DFT results

formula, symmetry, system, theory, remark, result
α-Al2O3, R-3c, "interstitial Pt, net spin 1 μB at charge +3 and 0 μB at charge +2", DD-r²SCAN, the same atoms are lower as another defect; a lower electronic state was found; such values missed their lab check, emission width at 0 K (electron capture at charge +3) 0.81 eV; emission width at 0 K (hole capture at charge +2) 0.74 eV
wurtzite aluminum nitride, -, "vacancy-Y pair (VAl–YAl), charge 0, spin 3/2, about Cs symmetry, nucleus: Al with 4 N at 1.87 to 1.89 Å, 1.87 Å from the atom with the most spin, mean of 2 alike", DD-PBE0 on HSE06 geometries, the isotropic part lacks core polarization, isotropic ²⁷Al hyperfine coupling a -9.37 MHz; axial ²⁷Al hyperfine coupling b (A∥ = a + 2b) 0.39 MHz
β-Si3N4(0001) surface with 6.0 NH2/nm² and 6.0 NH/nm², -, "reaction N-H* + Nb(OEt)5 → N-Nb(OEt)4* + EtOH (first ligand exchange), lateral cell size 1.50 nm²", r²SCAN+rVV10, -, zero-point correction to the activation barrier (from the adsorbed state) -0.12 eV; zero-point correction to the transition-state energy (relative to the separated reactants) -0.10 eV; zero-point correction to the adsorption energy before reaction 0.02 eV; zero-point correction to the reaction energy (from the separated reactants to the separated products) -0.03 eV
amorphous Ga2O3, -, "Ga atom (neighbours O at 1.79, 1.83, 1.86 and 2.03 Å; nearest metal Ga at 3.07 Å; 2.4 Å from the defect) at interstitial H (charge +1; as a hydroxyl; nearest metals Ga at 2.4 Å, Ga at 2.4 Å, Ga at 2.6 Å, Ga at 2.7 Å and Ga at 3.4 Å)", r²SCAN, "not checked against measurements; a learned potential made the glass; without the cell's charged background, about 0.2 eV higher per unit of positive charge; with the core hole its sign may differ", initial-state Ga 1s binding-energy shift (relative to its element's mean in the defect-free film) 0.76 eV; initial-state Ga 1s binding-energy shift (relative to the same atom without the defect) 0.73 eV
Mo monomer on Al(111) with a quarter of the first-layer atoms replaced by Cu, -, -, r²SCAN+rVV10, "the adatom is metastable, as it's lower once it enters or rearranges the surface; the adatom is partly embedded, or the surface buckles under it; functionals disagree on its spin; the added element's arrangement is assumed", energy change on exchange with a surface atom -1.748 eV
"C(100)-(2×1) diamond surface bearing two H per surface dimer, one on each atom", -, "etch step (*C)2(*CH)CH + HCl(g) → (*C)2(*CH)CCl + H2(g) (HCl replacing H), 1.01 nm² slab model", transition-state theory on rev-vdW-DF2//r²SCAN+rVV10, r2SCAN+rVV10 missed its lab check on barriers, "log10 of the rate of crossing the barrier in s⁻¹ (from the gas at 1 Torr, per free site, 25 °C) -42.8; log10 of the rate of crossing the barrier in s⁻¹ (from the gas at 1 Torr, per free site, 250 °C) -22.5; log10 of the rate of crossing the barrier in s⁻¹ (from the gas at 1 Torr, per free site, 600 °C) -11.4; log10 of the rate constant of crossing the barrier in s⁻¹ (from the adsorbed state, 25 °C) -36.4"
amorphous gallium zinc oxide with an atomic Ga:Zn ratio of 5:1, -, "Ga atom (bonded to 5 O; 2.56 Å from the defect) at an O vacancy (charge +2; the missing O was bonded to 3 Ga; nearest metals Ga at 2.2 Å, Ga at 2.5 Å, Ga at 2.6 Å, Ga at 3.1 Å and Zn at 3.1 Å)", r²SCAN, such values missed their lab check; a learned potential made the glass, quadrupole coupling C_Q of ⁷¹Ga 20.7 MHz; field-gradient asymmetry η 0.41
single Nb adatom on clean NiSi(010) (Pnma setting with b as the shortest axis), -, -, RPBE, "the same calculation in r2SCAN+rVV10 missed its lab check on metal adatoms; the thin slab distorts; the surface is metastable, as it has a lower form", adsorption energy from the free atom (negative if bound) -6.165 eV